Computed values

Compound & Case & Functional & Remark & log10 γ (reaction probability per gas-phase collision with the surface, no blocking by the layer, 300 °C) \\
\hline
the reaction HCOOH* → HCO* + OH* on Ru(10-15) precovered with 1.2 dmpd per nm² & 1.69 nm² cell, dmpd: 2,4-dimethylpentadienyl & harmonic transition-state theory on rev-vdW-DF2 & this method missed its lab check on clean surfaces' barriers; any barrier to entering the layer is left out & 0.0 \\
bond-breaking step HCOOH* → HCOO* + hydrogen adatom on molybdenum (321) with a preadsorbed (CH3)3CN density of 3.0 nm⁻² & lateral cell area: 1.67 nm² & harmonic transition-state theory on RPBE//rev-vdW-DF2 & the layer has a lower arrangement that the search missed; counts from the reactant's rearranged layer; the search may have missed a lower arrangement of the layer; any barrier to entering the layer is left out & -10.6 \\